## Li₂AgAuO₂ in Fmmm, no. 69
HSEsol results
total magnetic moment per atom: 0.0 μ_B/atom

## Ag₅Ga₆O₁₂ in Pmmn, no. 59
r²SCAN results
total magnetic moment per atom: 0.0 μ_B/atom

## NaAcCrTcO6 in Cm
HSE results
total magnetic moment per atom: 0.1 μ_B/atom

## Ca₁₇CuMo₆O₃₅F in P1, no. 1
r²SCAN results
total magnetic moment per atom: 0.0 μ_B/atom

## Sr₄AgO₆ in P1̄, no. 2
r²SCAN results
total magnetic moment per atom: 0.0 μ_B/atom

## lead monoxide in Cmcm, no. 63
r2SCAN+rVV10 results
total magnetic moment per atom: 0.0 μ_B/atom

## MgIn₂GeN₄ in I4̄2m, no. 121
r²SCAN results
total magnetic moment per atom: 0.0 μ_B/atom

## Rb₂SrXeO₆ in Fm3̄m, no. 225
r²SCAN results
total magnetic moment per atom: 0.0 μ_B/atom

## MnO2 in Pbca
r²SCAN results
total magnetic moment per atom: 0.0 μ_B/atom

## perovskite-type ErRh₃C
r²SCAN results
remark: 4f moments left out
total magnetic moment per atom: 0.0 μ_B/atom

## Sr₂Ir₃Ga in R3̄m, no. 166
r²SCAN results
total magnetic moment per atom: 0.0 μ_B/atom

## Hf2Zr2Si7P in P-1
r²SCAN results
total magnetic moment per atom: 0.0 μ_B/atom

## MnTiO₄ in P2₁2₁2, no. 18
r²SCAN results
total magnetic moment per atom: 0.0 μ_B/atom

## γ-lithium metaaluminate
HSE results
total magnetic moment per atom: 0.0 μ_B/atom

## Ca₂Al₂Ge₂Te in R3̄m, no. 166
r²SCAN results
total magnetic moment per atom: 0.0 μ_B/atom

## KSbS2 in R-3
HSE results
total magnetic moment per atom: 0.0 μ_B/atom

## KInH₄ in Pnma, no. 62
r²SCAN results
total magnetic moment per atom: 0.0 μ_B/atom

## K2AgSbO4 in P4/mmm
r²SCAN results
total magnetic moment per atom: 0.0 μ_B/atom

## K₂BeSiS₄ in P2/c, no. 13
r²SCAN results
total magnetic moment per atom: 0.0 μ_B/atom

## Th2TiN3 in Immm
r²SCAN results
total magnetic moment per atom: 0.0 μ_B/atom

## Hf2BN in R3m
r²SCAN results
total magnetic moment per atom: 0.0 μ_B/atom

## Fe₁₃Si₃ in Pm3̄m, no. 221
r²SCAN results
total magnetic moment per atom: 1.9 μ_B/atom

## Rb5AgP2 in P63/mmc
r2SCAN+rVV10 results
total magnetic moment per atom: 0.0 μ_B/atom

## Mg₄Sc₃Sb₂N₉ in C2/m, no. 12
r2SCAN+rVV10 results
total magnetic moment per atom: 0.0 μ_B/atom